First-principles data

## Mg3Ge2H6Cl8 (space group P-3)
r²SCAN+rVV10 results
calculated density: 2.09 g cm⁻³
decomposition energy (negative if stable): 47 meV/atom
cohesion energy: 3.17 eV per atom